Computed values

r2SCAN+rVV10 on r2SCAN geometries gives interstitially incorporated La in amorphous Si2N2O (Fermi level at mid-gap) (remark: not checked against measurements; a learned potential made the glass; the guest binds to a flaw of the glass in some cells) a q of the most stable charge state of 1 e. HSE06 on r2SCAN geometries gives substitutional Mg on the Ga site at the Ga core of a Lomer dislocation in GaAs (gallium monoarsenide) (F-43m) (Burgers vector 1/2⟨110⟩, line along ⟨110⟩, glide plane (001), core structure: 5/7 ring, one defect per 16.0 Å of line) (remark: not checked against measurements; the crystal between the cell's cores is strongly sheared) a lowest-formation-energy charge state in the dislocation core, EF − EV = 47% of Eg of -1 e and a most stable charge state in the bulk with the Fermi level 47% of the way up the gap of -1 e. HSE06 on r2SCAN geometries predicts that substitutional Ga on the Si site at the interstitial-type Frank partial dislocation in Si (elemental silicon) (Fd-3m) (Burgers vector 1/3⟨111⟩, line along ⟨110⟩, fault plane (111), core structure: 5/7 ring, with every atom fourfold, one defect per 15.4 Å of line) (remark: not checked against measurements) has a lowest-formation-energy charge state in the dislocation core, EF at midgap of -1 e, an equilibrium charge state q in the bulk for EF = E_VBM + Eg/2 of -1 e, an ε(+1/0) − E_VBM,bulk at the core of 0.43 eV and an ε(0/-1) − E_VBM,bulk at the core of 0.48 eV. r2SCAN meta-GGA gives an extra Al atom in hydrogenated amorphous carbon (a-C:H) with 36% H (Fermi level at mid-gap) (remark: not checked against measurements; the glass is a bond-switching model; no lower charge was tried; an electronic state is unsure) a q of the most stable charge state of 0.00 e.